Simulation summary

crystal; space group; system; method; remark; ²⁷Al Fermi contact coupling A_iso [MHz]; ²⁷Al anisotropic hyperfine constant b (A∥ = a + 2b) [MHz]
wurtzite AlN; P6₃mc, No. 186; nearest-neighbor Hf_Al–B_Al pair, charge 0, spin 1/2, about C1 symmetry, nucleus: Al with 4 N at 1.87 to 1.89 Å, 3.06 Å from the atom with the most spin; PBEsol on HSE06 geometries; the isotropic part lacks core polarization; 45.1; -0.33